Simulation summary

## V4MoWMnFe in Pmm2, superlattice with 1/1 periodicity
PBEsol results
mean interatomic distance between tungsten and its 14 nearest neighbouring atoms: 2.757 angstrom